r2SCAN run on low-density non-crystalline InGaZnO4 (mass density 5.24 g/cm³), Zn atom (bonded to 3 O; to 4 O without the defect; 2.72 Å from the defect) at interstitial H (charge -1; as H on metal; nearest metals Zn at 1.8 Å, In at 1.9 Å, Zn at 2.7 Å, Ga at 2.7 Å and In at 2.8 Å) (remark: not checked against measurements; a learned potential made the glass; usually not the lowest form at this charge; includes a lasting rearrangement of the glass; without the cell's charged background, about 0.2 eV higher per unit of positive charge; with the core hole its sign may differ) finished: Zn 1s binding energy shift without final-state effects, relative to the Zn average in the defect-free film = 0.45 eV, initial-state Zn 1s core-level binding energy shift relative to the same atom in the defect-free structure = 0.54 eV
PBE0-D3(BJ) run on gas-phase reaction TiCl3(NHiPr) → TiCl3(NH2) + propene (remark: not checked against measurements) finished: ΔH‡_298K for a single step = 267.1 kJ mol⁻¹, ΔS^‡ for one step at 298 K, 1 bar = 13 J/(mol K)
r2SCAN+rVV10//rev-vdW-DF2 run on reaction Ir(CH2CHCHCH2)Cp(g) + 18 HCOOH(g) → Ir(s) + 27 CO(g) + 29/2 H2(g) + 9 H2O(g) (remark: this method missed its lab check, putting depositions too far uphill) finished: reaction energy (electronic) = 29.69 eV, reaction Gibbs energy at 200 °C with all gaseous species at partial pressures of 1 bar = 3.93 eV, reaction Gibbs energy at 300 °C with all gaseous species at partial pressures of 1 bar = -0.52 eV, reaction Gibbs energy at 400 °C with all gaseous species at partial pressures of 1 bar = -4.98 eV
rev-vdW-DF2 run on WOCl(ads) on Si-terminated WSi2(112), tetragonal phase finished: ZPE change on adsorption = 0.04 eV, net adsorbate charge (Bader partitioning of the electron density) = -0.87 e, ΔWF on adsorption, 1.24 nm² per adsorbate = 0.31 eV, highest harmonic vibrational frequency of the adsorbate = 589 cm^-1
HISS run on +2 charged peroxide defect (self-trapped holes) in amorphous indium gallium zinc oxide (In:Ga:Zn = 2:3:1), localized within a few Å of an O site at the valence band maximum, originally coordinated by two Zn (1.90, 1.92 Å) and one In (2.07 Å) (remark: a learned potential made the glass; not checked against measurements, and a related check on crystals missed; a single hole may be bound too weakly; one site in one model) finished: defect correlation energy U_eff = -0.64 eV
ωB97M(2)//PBE0-D3(BJ) run on the gas-phase reaction Ru(EtCp)(dmpd) → Ru(EtCp) + dmpd, dmpd: 2,4-dimethylpentadienyl (remark: not checked against measurements; far from the other functionals) finished: DH_298 (bond dissociation enthalpy) = 561.2 kJ mol⁻¹
HSE06 run on Cl at an interstitial site in amorphous In-Ga-Zn oxide (In:Ga:Zn = 1:1:4 at. ratio), site where it sits as a chloride ion in charge state -1, Cl bonded to two Zn atoms at 2.31 and 2.71 Å, EF at the CBM, relative to ½Cl2 (remark: a learned potential made the glass; not checked against measurements; one site in one model) finished: energy required to form the defect in charge state -1 = -1.34 eV
r2SCAN run on beta-Ga2O3 in C2/m, W on Ga's site, on the 4i site with 6 O neighbours at a mean 2.00 Å finished: Bader charge on W for defect charge state q = +3 = 3.20 e, Bader charge on W for defect charge state q = +2 = 2.85 e, Bader charge on W for defect charge state q = +1 = 2.46 e, Bader charge on W for defect charge state q = 0 = 2.00 e
HSE06 run on 2H-tungsten diselenide, Er at the W position (remark: a charge may not be stable; not checked against measurements; 4f levels left out) finished: trap level Et − Ev (2-/3-) = 1.44 eV, trap depth Ec − Et (2-/3-) = 0.07 eV
HSE06 run on t-HfO2 (space group P42/nmc) co-doped with 6.25% Al and 6.25% Sc on cation sites plus 3.12% compensating V_O per O site, stress-free, Hf28Al2Sc2O62 SQS supercell, one configuration (remark: not checked against measurements; the tetragonal cell is distorted, and is tetragonal only on average) finished: shortest axis of the pseudocubic unit cell = 5.059 Å, bpc (apc ≤ bpc ≤ cpc) = 5.078 Å, long-axis lattice parameter of the pseudocubic cell = 5.151 Å
rev-vdW-DF2 run on AlH3* → AlH2* + H* on Ru(0001) (remark: this method missed its lab check) finished: forward activation barrier from the adsorbed reactant = 0.08 eV, transition-state level on the energy profile, with the gas-phase reactant as zero = -3.62 eV
RPBE//rev-vdW-DF2 run on MoHI3 adsorbed on Mo(110) (remark: the same calculation in rev-vdW-DF2 missed its lab check; some starts fell apart, so it may be short-lived) finished: formation energy with Mo(s), HI(g) and H2(g) as reference states = -5.10 eV